Calculated properties

Calculations on the reaction Mo(CO)6 → Mo(CO)5* + CO at a full inhibitor layer of butyltrihydroxysilane (bound by Si(nBu)(OH)3 + NH2* → SiC4H11O3* + NH3; 3.4 per nm²), less one molecule per cell, on amorphous Si3N4 with 4.3 NH2 and 4.3 NH per nm² (1.16 nm² cell) with ωB97M-V//r2SCAN+rVV10 (remark: not checked against measurements; from a constrained structure, not a true saddle; its edge-sharing tetrahedra may be unusually reactive; one patch of a glass that a learned potential made; the reference layer relaxed to a lower form; the slab has a lower form) yield an ETS − E(separated reactants) of 0.59 eV, an ETS − EIS, with the adsorbed state as initial state (IS) of 1.47 eV and an ETS(inhibited) − ETS(uninhibited), each at its best site of 0.02 eV.
With optB88-vdW//r2SCAN+rVV10, we obtain for the reaction O-H* + Hf(NMe2)4 → O-Hf(NMe2)3* + HNMe2 (Hf(NMe2)4 = tetrakis(dimethylamido)hafnium) at a full inhibitor layer of butanethiol (bound by BuSH → C4H9S* + H*; 0.7 per nm²) on dried non-crystalline SiO2 featuring exposed, strained Si sites and free OH groups at an areal density of 1.4 nm⁻² (lateral cell area: 1.45 nm²) (remark: not checked against measurements; from a constrained structure, not a true saddle; one patch of a glass that a learned potential made; the slab has a lower form) an ETS − E(separated reactants) of -1.22 eV and an ETS − EIS, with the adsorbed state as initial state (IS) of 0.97 eV.
Calculations on the reaction HfCp(NMe2)3 → Hf(C5H5)(NMe2)2* + NMe2* (HfCp(NMe2)3 = (cyclopentadienyl)tris(dimethylamido)hafnium) at a full inhibitor layer of trimethylamine (bound by NMe3 → C3H8N* + ½ H2; 3.2 per nm²) on clean Ru(0001) surface (lateral cell area: 1.57 nm²) with r2SCAN+rVV10 (remark: not checked against measurements; from a constrained structure, not a true saddle; the inhibitors move aside, over an unknown barrier) yield an ETS − E(separated reactants) of 1.87 eV, an ETS − EIS, with the adsorbed state as initial state (IS) of 2.75 eV and an ETS(inhibited) − ETS(uninhibited), each at its best site of 4.36 eV.
With optB88-vdW//r2SCAN+rVV10, we obtain for the reaction O-H* + HfCp(NMe2)3 → O-Hf(C5H5)(NMe2)2* + HNMe2 (HfCp(NMe2)3 = (cyclopentadienyl)tris(dimethylamido)hafnium) at a full inhibitor layer of iodoethane (bound by EtI → C2H5* + I*; 1.7 per nm²) on amorphous HfO2 with 6.7 OH/nm² (lateral cell area: 1.19 nm²) (remark: not checked against measurements; from a constrained structure, not a true saddle; one patch of a glass that a learned potential made) an ETS − E(separated reactants) of -0.46 eV, an ETS − EIS, with the adsorbed state as initial state (IS) of 0.81 eV and an ETS(inhibited) − ETS(uninhibited), each at its best site of 1.27 eV.